DFT results

We ran r2SCAN on orthorhombic Cr<sub>3</sub>CN [Cmcm, No. 63] and found that its lattice constant a is 2.770 Å, its lattice constant b is 9.179 Å, its lattice constant c is 6.828 Å, its density is 6.964 g/cm³, its mean distance to the nearest neighbour is 1.960 Å and its shortest distance between two atoms is 1.928 Å. We ran PBEsol+U on orthorhombic Zn<sub>2</sub>MgS<sub>3</sub>(1 0 0) [Cmc2<sub>1</sub>, No. 36] (t<sub>film</sub> = 11.6 Å) and found that its electron affinity is 3.63 eV. We ran SCAN+rVV10 on hexagonal GaCuZr(11-20) [P-6m2, No. 187] (t<sub>film</sub> = 10.4 Å) and found that its density of states within about 0.2 eV of the Fermi level is 0.625 states/eV per atom. We ran LDA on a neutral vacant Sn site (VSn) in trigonal BiSn<sub>2</sub>Ba<sub>3</sub>O<sub>9</sub> [P-3m1, No. 164] (30-atom supercell, referenced to the pure elements) (remark: doubtful: it includes the strain energy of another functional's geometry) and found that its defect formation energy is 9.61 eV. We ran r2SCAN on tetragonal La<sub>3</sub>Si<sub>2</sub>C<sub>2</sub>(1 0 0) [I4/mmm, No. 139] (t<sub>film</sub> = 3.8 Å) and found that its mean distance to the nearest neighbour is 2.135 Å, its distance between the film's outermost nuclei is 2.945 Å and its shortest distance between two atoms is 1.777 Å. We ran vdW-DF-C09 on neutral W on the Ta site (WTa) (3-fold site) in rhombohedral WNbTa<sub>2</sub>C<sub>3</sub> [R3m, No. 160] (28-atom supercell, referenced to the pure elements) (remark: doubtful: it includes the strain energy of another functional's geometry) and found that its defect formation energy is 0.77 eV. When tetragonal Zn<sub>2</sub>ZrSc(1 1 0) [P4/mmm, No. 123] (t<sub>film</sub> = 11.5 Å) is calculated with rev-vdW-DF2, the work function is 4.06 eV. When FePd2Pt2 [Cm] is calculated with LDA, the density of states within about 0.4 eV of the Fermi level is 1.234 states/eV per atom, the spin polarisation near the Fermi level is -17.34 % and the largest spin moment on one atom is 3.061 μB. When cubic AlRhY<sub>4</sub> [F-43m, No. 216] is calculated with optB88-vdW (remark: doubtful: it includes the strain energy of another functional's geometry), the energy of formation is -0.54 eV per atom. When hexagonal Y<sub>3</sub>CBi(10-10) [P6<sub>3</sub>/mmc, No. 194] (t<sub>film</sub> = 17.5 Å) is calculated with HSEsol, the work function is 3.49 eV. We ran MS1 on Bi substituting for Sb in Zn3SbI3 [Pm] (1 in 4) (remark: doubtful: it includes the strain energy of another functional's geometry) and found that its substitution energy is 0.45 eV. We ran r2SCAN+D3(BJ)-ATM on hexagonal In<sub>3</sub>CuAg<sub>3</sub> [P6<sub>3</sub>/mmc, No. 194] and found that its volume is 19.4 Å³ per atom. We ran PBEsol on neutral Ti on the vanadium site (Ti<sub>V</sub>) (site 2 of 2) in rhombohedral CrV<sub>2</sub>Ti<sub>2</sub>C<sub>5</sub> [R3m, No. 160] (40 atoms per supercell) and found that its mean outward shift of the defect site's first shell of neighbours is 0.028 Å. When Sc6CuTe2 [P-62m] is calculated with HSE06, the density of states within about 0.4 eV of the Fermi level is 0.715 states/eV per atom. When the (101) surface of W4Rh5Zn [P4/mmm] (5.4 Å film) is calculated with HSE06 (remark: doubtful: it includes the strain energy of another functional's geometry), the surface energy is 3.01 J/m². When monoclinic MoNb<sub>2</sub>Ta<sub>5</sub>C<sub>8</sub> [Pm, No. 6] is calculated with HSE06, the density of states within about 0.4 eV of the Fermi level is 0.531 states/eV per atom.